DFT results

r²SCAN+rVV10 with HSE06 band edges gives the ZnSe(111)A/CaCd2Sb2(0001) heterointerface, lattice match 2 a valence band lineup (film measured from the substrate) of -1.12 eV and a conduction band lineup (film measured from the substrate) of 0.640 eV.